CoGa₄Al [I4/mcm]; LDA; DOS within ~0.4 eV of EF 0.389 states/eV per atom
SrCuP [P-6m2], La substituting for Sr, 1 in 8; LDA (VWN); DOS within ~0.4 eV of EF 0.309 states/eV per atom
α-Sn [Fd-3m]; WC; DOS within ~0.4 eV of EF 0.102 states/eV per atom
Zr2MoSi2 [P4/mbm], In substituting for Si, 1 in 12; r²SCAN; DOS within ~0.4 eV of EF 0.374 states/eV per atom
rhombohedral Ni₃C, substitutional Ta on the Ni site, 16.7% Ta-doped; MS-B86bl (remark: doubtful: the average over energy may be far from the value at the Fermi level itself, and can even change the other way); DOS within ~0.4 eV of EF 0.553 states/eV per atom
BaAg₁₀Zn₂ [P-1], neutral Zn-site vacancy, 26 atoms/cell; SG4; DOS within ~0.4 eV of EF 0.334 states/eV per atom
Pt₅Ni₃Si₈ [Pm]; vdW-DF-C09; DOS within ~0.4 eV of EF 0.269 states/eV per atom
Hf₃Fe₂Ni [P4/mmm], substitutional Co on the Ni site, 1 out of 4; HSE06; DOS within ~0.4 eV of EF 0.450 states/eV per atom
BaYAu₂ [P4/mmm], substitutional Ag on the Au site, 1 out of 16; r²SCAN; DOS within ~0.4 eV of EF 0.731 states/eV per atom
Fe₂Pt₅Pd₅ [C2/m]; r²SCAN; DOS within ~0.4 eV of EF 0.784 states/eV per atom; spin polarisation near the Fermi level -17.64 %; largest local magnetic moment (spin contribution) 3.556 μB
RuPt₁₄Pd [P4/mmm], neutral Ru on the Pt site (site 1 of 5), 32 atoms/cell; r²SCAN; DOS within ~0.4 eV of EF 1.402 states/eV per atom
Sr₂Ti₂AsSbOF₂ [I4mm], substitutional N on the O site, 1 out of 4; r²SCAN; DOS within ~0.4 eV of EF 0.347 states/eV per atom